First-principles data

compound & system & theory & remark & result \\
\hline
Be and Sn co-doped wurtzite AlN (8.33% and 8.33% of cation sites, respectively) & cell relaxed to zero stress, single Al$_{40}$Be$_{4}$Sn$_{4}$N$_{48}$ SQS, all units switched together via the layered hexagonal phase & HSE06 on r²SCAN+rVV10 geometries & not checked against measurements & switching barrier 252.2 meV per formula unit \\
a-InZnO (In:Zn = 1:3) & O atom (neighbours Zn at 1.99 Å (which has 4 O), In at 2.11 Å (6 O), Zn at 2.16 Å (5 O), In at 2.20 Å (6 O)), defect-free, quenched sample 5, rearranged to a lower-energy structure, broadened by 1 eV, energy axis aligned to the experimental ZnO peak & r²SCAN with a full core hole & such values missed their lab check; a learned potential made the glass & onset of the O K-edge absorption (where the cross-section reaches 0.25 Mb) 531.75 eV; centroid of the O K-edge absorption (over 528 to 548 eV) 538.07 eV; peak energy of the O K-edge absorption (1st of 4 peaks) 533.4 eV; peak energy of the O K-edge absorption (2nd of 4 peaks) 535.3 eV; peak energy of the O K-edge absorption (3rd of 4 peaks) 537.9 eV; peak energy of the O K-edge absorption (4th of 4 peaks) 541.8 eV \\
4H-carborundum & pair made of a gallium-on-silicon substitution and a vanadium-on-silicon substitution, lowest-energy configuration for each charge state & DFT-HSE06 & not checked against measurements & change in formation energy at a hydrostatic volume change of -1.5% (charge -1, Fermi level at the valence band top) 182 meV; change in formation energy at a hydrostatic volume change of +1.5% (charge -1, Fermi level at the valence band top) -178 meV; change in formation energy at -2% biaxial strain in the (001) plane (charge -1, Fermi level at the valence band top) 420 meV; change in formation energy at +2% biaxial strain in the (001) plane (charge -1, Fermi level at the valence band top) -609 meV; change in formation energy at -1% strain under uniaxial stress along [100] in the most favourable orientation (charge -1, Fermi level at the valence band top) 20 meV; change in formation energy at +1% strain under uniaxial stress along [100] in the most favourable orientation (charge -1, Fermi level at the valence band top) -146 meV \\
Bi at the coincidence-site interface joining Cu(001) to TiN(001) & 0.83 nm² of interface per solute atom, surface cell ratio 13:9, relative rotation 33.7°, residual TiN strain 1.5% / 1.5% & DFT-PBEsol & not checked against measurements; an idealized interface, with no sites tried inside the TiN & segregation energy from a substitutional site in bulk Cu (negative if bound) (most stable site) -1.34 eV \\